* LiNbO3-type ZnSnO3(11-20) surface [R3c], 10.7 Å film: PBE ionization potential (IP) 6.99 eV
* Nb2CN [Pm], B_{C} (site 1 of 3), 1 in 6: PBEsol unit-cell parameter a 4.421 Å, cell parameter along the b axis 4.421 Å, cell parameter along the c axis 7.005 Å, average nearest-neighbor distance at the 6-coordinate dopant site 2.232 Å, relative change in volume per atom 0.679 %